Calculated properties

1. ZnGa2SnAs4 [I-4]: r2SCAN+rVV10 mean linear thermal expansion coefficient at 300 K within the full quasi-harmonic approximation (r2SCAN) 6.5 ppm/K, percentage of the positive CTE contribution offset by negative-Grüneisen modes at 300 K (r2SCAN) 10 %
2. K$_{2}$In$_{2}$TeS$_{3}$ [#15]: r2SCAN+rVV10 ρ$_{calc}$ 3.64 g cm⁻³, energy relative to competing phases 24 meV per atom, cohesive energy 3.43 eV atom⁻¹
3. ScCo2Si2 [I4/mmm]: DFT (PBEsol) ρ$_{calc}$ 5.49 g cm⁻³, energy relative to competing phases -22 meV per atom, DOS(E$_{F}$) 0.51 per eV per atom
4. BaSr$_{2}$BiF$_{4}$ [#123], (101) surface: DFT (r2SCAN) surface energy γ 0.4 J/m^2